First-principles data

1T-TiS2 (P-3m1), +3.6% shear strain between [1-100] and [11-20] by vdW-DF-cx => density of states within about 0.2 eV of the Fermi level 0.196 states/eV per atom, mean Fermi velocity 3.225 10⁵ m/s, energy relative to the unstrained cell 4.337 meV/atom, shear stress 2.126 GPa
HgSn4SeTe4 (I4mm) by r2SCAN+rVV10 => density of states within about 0.2 eV of the Fermi level 0.260 states/eV per atom